Compound; Case; Functional; Remark; NQCC C_Q for ¹⁷O [MHz]
amorphous InGaZnO4 with a low mass density of 5.53 g cm⁻³; "O atom (bonded to 1 In, 1 Ga and 2 Zn; 3.39 Å from the defect) at an O vacancy (charge 0; the missing O was bonded to 2 In and 1 Ga; nearest metals In at 1.5 Å, In at 2.0 Å, Ga at 2.9 Å, Ga at 3.2 Å and In at 3.2 Å)"; LAK on r²SCAN geometries; "such values missed their lab check; a learned potential made the glass"; 2.59